| Formula | Space group | System | Method | Result |
|---|---|---|---|---|
| lithium zinc carbide LiZnC₁₂ | P6/mmm | -1.6% (11-20) biaxial strain | PBE | average DOS within approximately ±0.4 eV of the Fermi level 0.132 states/eV per atom; E(ε) − E(0) 6.407 meV atom⁻¹; average in-plane normal stress (+ tensile, − compressive) -4.923 GPa |
| ordered TiGe₀.₅Si₁.₅ | Aem2 | - | PBEsol | average DOS within approximately ±0.4 eV of the Fermi level 0.764 states/eV per atom |
| Fe-Pt-Ni compound Fe₃Pt₄Ni₅ | Pmmm | - | PBEsol | average DOS within approximately ±0.4 eV of the Fermi level 0.954 states/eV per atom; spin polarization ratio near the Fermi energy -49.15 %; largest on-site spin moment 2.995 μB |
| Ti4GeSi7 | C2 | +2.4% shear strain between [001] and [010] | PBE | average DOS within approximately ±0.4 eV of the Fermi level 0.369 states/eV per atom; E(ε) − E(0) 1.705 meV atom⁻¹; shear stress τ 1.616 GPa |